Computed values

Compound	Case	Functional	Remark	Binding energy of the Mo 3d5/2 photoemission line (zero at the Fermi level, calibrated using one measured line) [eV]	Mo 3d5/2 core-level shift with respect to the substrate line [eV]
O(2×1)/Mo(110) with threefold-hollow adsorption at θ_O = 0.5	surface Mo atom (bonded to 2 O and 10 Mo, and to O of the adsorbate; 1.1 Å below the adsorbate-free surface's top heavy atom) beside intact adsorbed tricarbonyl(2,3-dimethylbutadiene)ruthenium, coverage 0.89 per nm²	RPBE ΔSCF on r²SCAN+rVV10 geometries	its lab check passed, but had no case like this; at best metastable, as a reacted form is lower	228.29	0.39